First-principles data

We ran HSE06 hybrid DFT on He hopping between interstitial positions in 3C-silicon carbide (q=0) and found that its energy barrier for three-dimensional migration is 1.57 eV.
When O vacancy diffusion in Zr6C3O2 (C2/m, #12) (path: the easiest) is calculated with r²SCAN on a learned potential's paths, the migration energy is 2.30 eV.
We ran r²SCAN on a learned potential's paths on Zn hopping between interstitial positions in ZnInGaO4 (indium gallium zinc oxide) (R3m, #160) (ion charge: 2, path: the easiest) and found that its migration energy is 0.47 eV.
When Si hopping between interstitial positions in wurtzite aluminum nitride (q=0) is calculated with RPA+ on HSE06's orbitals (remark: this method missed its lab check), the migration energy barrier Em within the (0 0 1) plane is 0.68 eV.
When diffusion of Ti-site Nb via Ti vacancies in rock-salt titanium nitride is calculated with r2SCAN meta-GGA, the energy barrier for three-dimensional migration is 4.60 eV and the highest TS energy among impurity hops is 4.60 eV.
When Ar hopping between interstitial positions in ordered zinc-blende InGaAs2 (q=0) is calculated with r2SCAN meta-GGA (remark: In r2SCAN, at the highest saddle, a mostly filled level lies 0.19 eV above the host's conduction edge, so with that method's gap the defect may not hold this charge there), the 2D migration barrier in the (0 0 1) plane is 0.83 eV and the upper-bound migration barrier for 3D percolation is 0.99 eV.
We ran HSE06 hybrid DFT on Zn migration by the interstitial mechanism in Al2O3 (R-3c) (corundum, charge +2) and found that its energy barrier for three-dimensional migration is 2.07 eV.
We ran HSE06 on a learned potential's paths on Zn migration by the interstitial mechanism in Zn4InGaO7 (P63/mmc) (charge: 2, path: the easiest) and found that its migration energy is 0.91 eV.
We ran HSE06 hybrid DFT on Li hopping between interstitial positions in monoclinic zirconium dioxide (q=+1) and found that its 2D migration barrier in the (1 0 0) plane is 1.10 eV.
When N hopping between interstitial positions in tetragonal tin monoxide (q=-1) is calculated with r2SCAN meta-GGA (remark: In r2SCAN a form with the displaced host atom further from the guest, or the host further rearranged, lies up to 0.5 eV below the lowest compact form), the 2D migration barrier in the (0 0 1) plane is 1.44 eV and the upper-bound migration barrier for 3D percolation is 2.49 eV.
We ran r2SCAN meta-GGA on Li hopping between interstitial positions in zinc-blende gallium arsenide (q=+1) and found that its migration barrier in all three dimensions is 0.52 eV.
When La hopping between interstitial positions in diamond-cubic silicon (q=+3) is calculated with RPA+ on r²SCAN's orbitals (remark: At the highest saddle the closed shell isn't the lowest electronic state; If the spin changes on the way, to 2 unpaired electrons, the barrier in r2SCAN could be as low as 0.94 eV; If the spin changes on the way, to 2 unpaired electrons, the barrier in HSE06 could be as low as 1.17 eV; r2SCAN's gap at that k-point is only 0.23 eV in one structure, and the RPA is unsure at small gaps), the migration barrier in all three dimensions is 1.04 eV.
When Ca vacancy diffusion in C12A7 electride (Ca6Al7O16) (path: the easiest) is calculated with r²SCAN on a learned potential's paths, the migration energy is 1.64 eV.
We ran HSE06 hybrid DFT on Ti hopping between interstitial positions in rutile germania (q=+4) (remark: In r2SCAN a form with the displaced host atom further from the guest, or the host further rearranged, lies up to 0.3 eV below the lowest compact form) and found that its migration energy (Em) parallel to [0 0 1] is 0.91 eV.
We ran RPA+ on HSE06's orbitals on P hopping between interstitial positions in wurtzite gallium nitride (q=+3) (remark: this method missed its lab check) and found that its migration energy barrier Em within the (0 0 1) plane is 1.14 eV.
When Fe migration by the interstitial mechanism in YOF (rhombohedral, charge +1, unpaired electrons: 3) is calculated with HSE06 hybrid DFT (remark: this method missed its lab check), the migration energy barrier Em within the (0 0 1) plane is 2.58 eV.
When P hopping between interstitial positions in zinc-blende ZnTe (q=+1) is calculated with RPA+ on HSE06's orbitals (remark: this method missed its lab check), the migration barrier in all three dimensions is 0.85 eV.
When Co hopping between interstitial positions in orthorhombic disilicon dinitride oxide (q=0, unpaired electrons: 1) is calculated with RPA+ on r²SCAN's orbitals (remark: this method missed its lab check), the energy barrier to migration along [0 0 1] is 0.55 eV.
We ran r2SCAN meta-GGA on Mo hopping between interstitial positions in zinc-blende gallium phosphide (q=0) (remark: If the spin changes on the way, to 4 unpaired electrons, the barrier in r2SCAN could be as low as 1.72 eV; If the spin changes on the way, to 4 unpaired electrons, the barrier in HSE06 could be as low as 1.74 eV; If the spin changes on the way, to 2 unpaired electrons, the barrier in r2SCAN in the smaller cell could be as low as 2.10 eV) and found that its migration barrier in all three dimensions is 2.35 eV.
We ran r²SCAN on a learned potential's paths on Cu hopping between interstitial positions in wurtzite-stannite Cu2MgSiS4 (ion charge: 1, path: the easiest) and found that its migration energy is 0.13 eV.
We ran r2SCAN meta-GGA on Fe hopping between interstitial positions in β-silicon nitride (q=0, unpaired electrons: 2) and found that its migration energy (Em) parallel to [0 0 1] is 0.37 eV.
We ran HSE06 hybrid DFT on Na migration by the interstitial mechanism in GaSb (F-43m) (zinc-blende, charge +1) and found that its energy barrier for three-dimensional migration is 0.93 eV.
When O hopping between interstitial positions in CaTi2O4 (Cmcm, #63) (ion charge: -2, path: the easiest) is calculated with r²SCAN+U on a learned potential's paths, the migration energy is 0.40 eV.
We ran r²SCAN+U on a learned potential's paths on Nd vacancy diffusion in Nd2CoPtO6 (P21/c, #14) (ion charge: 3, path: the easiest) and found that its migration energy is 2.83 eV.